First-principles data

1. Ru(0001), with a quarter layer of O in hcp hollows (2×2), band of the skeletal bend at CH bonded to two C and Ru (mixed with the antisymmetric Ru-C stretch of CH bonded to two C and Ru; 4 modes per cell) at the reacting site after the step RuCp2 → Ru(C5H5)* + C5H5*, 1.0 nm² cell: rev-vdW-DF2 (remark: such values missed their lab check in r2SCAN+rVV10; another conformer than in r2SCAN+rVV10; the product may have lower forms) harmonic wavenumber (intensity-weighted mean) 579 cm-1
2. short-circuited IrO2(100)/Hf0.5Zr0.5O2(001)/IrO2(100) capacitor with a polar Pca2_1 film and O-terminated electrodes, 8 cation planes thick, ordered alloy, rutile IrO2 strained to fit the film, abrupt single-domain model, polarization counted from cubic fluorite, with 1 O removed for each outermost cation at its top interface, polarized away from the top interface: r²SCAN+rVV10 (remark: not checked against measurements; an electrode reconstructed) out-of-plane polarization in the film's middle as a share of the bulk's 83 %
3. orthorhombic ZrSi2 (Cmcm), vacancy-mediated migration of Y, on Zr's site, paired with a Zr vacancy, axes c < a < b: DFT (r2SCAN) (remark: this method missed its lab check) activation energy of diffusion at a fixed vacancy concentration 4.96 eV
4. SiH3Cl* → SiH2Cl* + H* on the Si-terminated Mo3Si(110) surface with 3.0 CO/nm² preadsorbed, surface cell area 1.35 nm²: RPBE//rev-vdW-DF2 (remark: the top lies below the separated reactants or products) activation barrier from the adsorbed reactant 0.17 eV, reverse activation barrier from the separately adsorbed products -0.08 eV, energy of the transition state relative to the gas-phase reactant -0.61 eV, energy of the transition state less that on the clean surface, both relative to the gas 0.12 eV
5. interstitial metal atom, Ag, in organosilicate low-k dielectric (SiCOH) with [CH3]/[Si] = 2/3, net charge -1, Fermi energy at midgap, cell average over ground-state sites: HSE06 on r²SCAN geometries (remark: not checked against measurements; the glass is a bond-switching model) solution energy (against a free Ag atom) 1.92 eV
6. (110) face of bare copper, ordered monolayer of the carboxylic acid C11H5F17O2 (R-COOH → RCOO* + ½ H2, R = 1H,1H,2H,2H-perfluorodecyl), packing density 3.19 molecules/nm², 2 per supercell: rev-vdW-DF2 (remark: not checked against measurements) work function of the uncoated surface 4.73 eV
7. a-InZnO (In:Zn = 1:3), O atom (bonded to 1 In and 3 Zn at 1.98 to 2.13 Å), defect-free, melt-quenched sample 5: DFT (r2SCAN) (remark: such values missed their lab check; a learned potential made the glass) quadrupole coupling C_Q of ¹⁷O -3.71 MHz, field-gradient asymmetry η 0.85
8. HCOOH* → HCOO* + H* on Rh(211) already carrying 9.4 × 10¹⁴ CO/cm², surface cell area 1.07 nm²: harmonic transition-state theory on r²SCAN+rVV10//rev-vdW-DF2 (remark: the same calculation in rev-vdW-DF2 missed its lab check on clean surfaces' barriers; the slab's lower magnetic state isn't used) log10 of the forward rate constant in s⁻¹ (200 °C) 1.4, log10 of the forward rate constant in s⁻¹ (300 °C) 3.2, log10 of the forward rate constant in s⁻¹ (400 °C) 4.5, log10 of the backward rate constant in s⁻¹ (300 °C, per site at unit coverages) 3.6, log10 of the reaction probability per collision from the gas (300 °C, if the layer doesn't block it) -5.0
9. hydroxylated (0001) surface of α-Al2O3 with a bridging OH density of 15.3 nm⁻², surface O atom (bonded to 2 Al, and to Sb of the adsorbate; accepting an H bond from O; level with the adsorbate-free surface's top heavy atom) beside the adsorbed product of the step O-H* + SbCl3 → O-SbCl2* + HCl, coverage 0.73 × 10¹⁴ cm⁻²: r²SCAN on r²SCAN+rVV10 geometries (remark: the product may have lower forms) Bader charge of O (ground state) -1.44 e
10. monoclinic Ga2O3, nearest-neighbor Mg_Ga–Zn_Ga pair, charge 0, spin 1, on the Ga site with 4 O at a mean 1.84 Å and the Ga site with 6 O at a mean 2.00 Å, about C1 symmetry, nucleus: O with 3 Ga at 1.87 to 2.00 Å, 3.97 Å from the atom with the most spin: DD-PBE0 on HSE06 geometries (remark: the ground state is unsure) isotropic ¹⁷O hyperfine coupling a -23.7 MHz, axial ¹⁷O hyperfine coupling b (A∥ = a + 2b) -17.1 MHz, quadrupole coupling eQVzz/h of ¹⁷O 1.91 MHz, net spin on the atom (in its Voronoi cell) 0.199 electrons
11. amorphous indium gallium zinc oxide with an atomic ratio of In:Ga:Zn = 5:1:6, O atom (bonded to 3 In; 3.53 Å from the defect) at interstitial H (charge -1; as H on metal; nearest metals Zn at 1.6 Å, In at 2.0 Å, In at 3.3 Å, In at 3.3 Å and Zn at 3.4 Å): DFT (r2SCAN) (remark: not checked against measurements; a learned potential made the glass; usually not the lowest form at this charge; without the cell's charged background, about 0.2 eV higher per unit of positive charge; with the core hole its sign may differ) initial-state O 1s binding-energy shift (relative to its element's mean in the defect-free film) -0.18 eV, initial-state O 1s binding-energy shift (relative to the same atom without the defect) 0.12 eV
12. Na substituting for W in amorphous W50Si20N30, averaged over sites: DFT (r2SCAN) (remark: a learned potential made the glass) Bader charge of Na 0.79 e, Bader volume of Na 6.6 Å³, magnetic moment of Na 0 μB, distance from Na to its nearest atom 2.13 Å
13. c-BN, nearest-neighbor C_B–O_N pair, charge -1, spin 1/2, about Cs symmetry, nucleus: O with 3 B at 1.46 to 1.52 Å, part of the defect, 2.1 Å from the atom with the most spin: hybrid DFT (HSE06) principal ¹⁷O hyperfine value (smallest in size) -36.5 MHz, principal ¹⁷O hyperfine value (middle in size) -36.6 MHz, principal ¹⁷O hyperfine value (largest in size) -68.3 MHz, core-polarization part of the isotropic ¹⁷O hyperfine coupling 7.64 MHz
14. GaP (F-43m) with Cd replacing 1.56% of the Ga atoms (3.9×10²⁰ cm⁻³), periodically repeated neutral dopants, lattice constants fixed at the undoped r2SCAN values, no SOC: TASK on r²SCAN geometries (remark: the same calculation in HSE06 missed its lab check) computed change in the band gap on doping (between the host-like band edges) -0.066 eV
15. orthorhombic Ni2Si (Pnma), Mg_Ni defect, most favorable crystallographically distinct site, rich conditions limited only by the pure elements or spontaneous vacancies, no other intermetallics or compounds included: optB86b-vdW on r²SCAN geometries (remark: not checked against measurements) solution energy (Ni-rich, Mg from bulk Mg) 1.15 eV, solution energy (Si-rich, Mg from bulk Mg) 0.34 eV
16. a-InGaO (In:Ga = 2:1), O atom (bonded to 4 In; 3.99 Å from the defect) at an O vacancy (charge 0; the missing O was bonded to 2 In and 1 Ga; nearest metals Ga at 1.6 Å, In at 1.9 Å, In at 2.6 Å, Ga at 3.1 Å and In at 3.6 Å): LAK on r²SCAN geometries (remark: such values missed their lab check; a learned potential made the glass) quadrupole coupling C_Q of ¹⁷O 2.78 MHz
17. aqueous silicon–hydrogen bond oxidation in the Si(SiH3)2F–H cluster model of Si with ClO⁻ as the oxidant, multistep oxidation in 1 M etchant with 3 extra explicit solvent waters: r²SCAN-D4/SMD//B3LYP-D4 (remark: this method missed its lab check; only the oxidant's O transfer was searched, and its Cl transfer may be much faster) Gibbs energy barrier at 25 °C (largest rise from the reactants or any minimum reached first) 36.6 kJ/mol, log10 of the Eyring rate per bond in s⁻¹ (25 °C, 1 mol/L of etchant) 6.4
18. amorphous indium gallium zinc oxide with an atomic ratio of In:Ga:Zn = 3:2:1, O atom (bonded to 3 In; 2.97 Å from the defect) at an O vacancy (charge +2; the missing O was bonded to 3 In and 1 Zn; nearest metals In at 2.3 Å, In at 2.3 Å, Zn at 2.5 Å, In at 2.5 Å and Ga at 3.4 Å): DFT (r2SCAN) (remark: not checked against measurements; a learned potential made the glass; includes a lasting rearrangement of the glass; without the cell's charged background, about 0.2 eV higher per unit of positive charge; with the core hole its sign may differ) initial-state O 1s binding-energy shift (relative to its element's mean in the defect-free film) -0.58 eV, initial-state O 1s binding-energy shift (relative to the same atom without the defect) 0.01 eV
19. gas-phase reaction MoO(NH2)2Cl2 + NH3 → MoO(NH2)3Cl + HCl: CCSD(T)//ωB97X-D3(BJ) (remark: the same calculation in ωB97M-V missed its lab check on activation energies; a lower saddle may exist; its basis overbinds saddles with such heavy atoms, so the barrier is probably too low) transition-state enthalpy at 298 K (relative to the separated reactants, singlet path, step 2 of 2) 43.8 kJ/mol
20. a-GaZnO (Ga:Zn = 2:1), O atom (bonded to 3 Ga; to 2 Ga and 1 Zn without the defect; 1.69 Å from the defect) at an O vacancy (charge +2; the missing O was bonded to 2 Ga and 1 Zn; nearest metals Ga at 1.9 Å, Ga at 2.0 Å, Zn at 2.0 Å, Zn at 3.2 Å and Ga at 3.3 Å): LAK on r²SCAN geometries (remark: such values missed their lab check; a learned potential made the glass; includes a lasting rearrangement of the glass) quadrupole coupling C_Q of ¹⁷O 4.27 MHz
21. tetragonal MgZnSe2 (P-4m2), N_i defect, alloy with ordered site occupancies: hybrid DFT (HSE06) (remark: a lower state may be missing; this method missed its lab check on levels) zero phonon line (hole capture at charge -1) 1.53 eV, relaxation energy (hole capture at charge -1) 0.69 eV, emission peak if radiative (hole capture at charge -1) 0.85 eV, emission width at 300 K (hole capture at charge -1) 0.49 eV
22. SiN:H (Si-rich, amorphous, H content 13 at.%, model Si52N56H16), reaction Si-H + NH3 → Si-NH2 + H2 of one molecule with one Si-H bond, for the bond with the lowest-lying transition state identified: rev-vdW-DF2 on r²SCAN+rVV10 geometries (remark: barely checked against measurements; the glass is a bond-switching model; probably about 0.2 eV too low, to judge by coupled cluster on molecules) activation barrier (from the molecule's lowest state beside the bond) 1.20 eV
23. rhombohedral LaAlO3 (R-3c), Sn on Al's site, charge -1, atom: O with 1 Al at 1.80 Å, 1 Sn at 2.18 Å and 3 La at 2.28 to 3.23 Å, 2.2 Å from the defect: DFT (r2SCAN) Bader charge of O (ground state) -1.44 e, change in the Bader charge of O (from the perfect crystal) 0.11 e
24. clean hexagonal La2O3(0001), ordered monolayer of the alcohol C10H5F17O (R-OH → RO* + H*, R = 1H,1H,2H,2H-perfluorodecyl, H* on a surface anion), packing density 3.74 molecules/nm², 2 per supercell: optB88-vdW on rev-vdW-DF2 geometries (remark: this kind of calculation missed its lab check; such changes were mostly too negative; includes a rearrangement of the surface) change in work function on coating (the step in the vacuum level, with no band bending) 0.60 eV
25. one Ag interstitial in FSG (SiOF) with 7% F, q = 0, cell-to-cell mean: DFT (r2SCAN) (remark: the glass is a bond-switching model) Bader charge of Ag (at the start of migration) 0.12 e, net spin moment (at the start of migration) 1 μB, distance from Ag to its nearest atom (at the start of migration) 3.09 Å, strain energy of the glass (at the start of migration) 0.01 eV
26. clean (111) surface of iridium, band of the symmetric Ir-C stretch of CH2 bonded to two Ir (one mode per cell) at the reacting site after the step Me* → CH2* + H* (earlier: Me is adsorbed alone), cell area 1.0 nm²: r²SCAN+rVV10 (remark: not checked against measurements; other bonds also changed, which the equation doesn't show; the product may have lower forms) infrared intensity (per cell, field normal to the surface) 0.1 km/mol
27. gadolinium-doped HfO2 in the polar Pca2_1 phase, Gd on 6.25% of cation sites with compensating V_O on 1.56% of O sites, epitaxially strained to the (111) plane of the polar phase at +1% biaxial strain, in its own lowest-energy orientation, single Hf30Gd2O63 SQS: HSE06 on r²SCAN+rVV10 geometries (remark: not checked against measurements; 4f levels left out) computed band gap (counting any defect levels) 4.95 eV
28. Ti(CH2)(CH3) on the Si/Ti-terminated C54 TiSi2(131) surface (a < b < c setting): rev-vdW-DF2 net Bader charge on the adsorbate -0.02 e, work function change on adsorption (one adsorbate per 1.11 nm²) -0.25 eV, highest harmonic wavenumber of the adsorbate 2974 cm-1
29. 2H-stacked MoS2 (P63/mmc) in which nitrogen substitutes for 1.56% of the sulfur atoms (impurity density 5.8×10²⁰ cm⁻³), layered bulk, neutral dopants in a periodic supercell, undoped r2SCAN+rVV10 lattice parameters, without SOC: r²SCAN on r²SCAN+rVV10 geometries (remark: not checked against measurements; the mass is rough, as the band is strongly mixed) band velocity relative to the undoped band's (corrected for the array's band folding, at the Fermi surface) 0.82
30. bare GaN(10-10), C atom (bonded to H and 2 C; C-C 1.38 to 1.41 Å) of intact adsorbed Pt(MeCp)Me3, coverage 1.01 per nm²: r²SCAN on r²SCAN+rVV10 geometries (remark: partly dissociated, with a bond stretched by over 18%; at best metastable, as a reacted form is lower) Bader charge of C (ground state) -0.08 e, Bader charge of C (with the core hole, counting its charge) -1.25 e, adsorbate's gain of Bader electrons with the core hole (which overstates the charge transfer) 0.24
31. amorphous AlN with one added Rh atom, total cell charge +1, mean over cells of the lowest-energy site: DFT (r2SCAN) (remark: a learned potential made the glass) Bader charge of Rh -0.18 e, net spin moment 0.0 μB
32. bare Ti(0001), ordered monolayer of the amine C8H19N (R-NH2 → RNH2*, R = octyl): BEEF-vdW on rev-vdW-DF2 geometries (remark: not checked against measurements; r2SCAN+rVV10's magnetism here may be an artefact; a small difference, which magnifies errors; at one density or more, without spin, though the layer may be magnetic) reaction energy per added molecule (on going from 3.85 to 4.49 per nm², negative if favourable) -1.5 eV, reaction energy per added molecule (on going from 4.49 to 5.39 per nm², negative if favourable) 0.2 eV